Simulation summary

Q: What does DFT-PBEsol give for Re1 S4 Sn1 [No. 74]?
A: The net spin moment is 0.00 Bohr magnetons per atom.

Q: What does DFT-PBEsol give for Co1 Rh1 [No. 166] ((11-20) plane strained biaxially by -3%)?
A: The net spin moment is 0.84 Bohr magnetons per atom.

Task: estimate the DFT-r2SCAN result for B1 Co1 Fe1 [No. 46].
Answer: net spin moment 1.20 Bohr magnetons per atom

Task: estimate the DFT-PBEsol result for Co1 Cu1 La2 Sb4 [No. 115] ((001) plane strained biaxially by -1.5%) (remark: doubtful).
Answer: net spin moment 0.13 Bohr magnetons per atom